DFT results

[rev-vdW-DF2] monoclinic AsTe2 in C2/m, -1% uniaxial strain along [100]: cell parameter a = 17.34 Å, lattice constant b = 4.150 Å, c-axis length = 12.89 Å, crystallographic density D_x = 5.969 g cm⁻³, mean nearest-neighbour (NN) spacing = 2.717 Å, smallest first-neighbour distance of tellurium = 2.668 Å